Computed values

According to r2SCAN on HSE06 geometries, a defect pair of H in an interstitial position and a C atom occupying an O lattice site (H_i–C_O) in α-Al2O3 (charge 0, spin 1/2, about C1 symmetry, nucleus: Al with 5 O at 1.83 to 2.04 Å and 1 C at 2.08 Å, 2.08 Å from the atom with the most spin) (remark: the isotropic part lacks core polarization) has an isotropic component of the aluminum-27 hyperfine interaction of 70.2 MHz and a ²⁷Al dipolar hyperfine coupling b (A∥ = a_iso + 2b) of 10.1 MHz.